Computed values

Task: estimate the PET-OMat-S (machine-learned potential) result for a Ni atom occupying a Pd lattice site in La2PdGe2 in C2/m (substitution level 1/6).
Answer: ΔE_sub 0.77 eV

Task: estimate the WC result for a F atom occupying an O lattice site (3-fold site) in Na2BiSbO4 in C2 (substitution level 1/16) (remark: doubtful: it includes the strain energy of another functional's geometry).
Answer: ΔE_sub -0.87 eV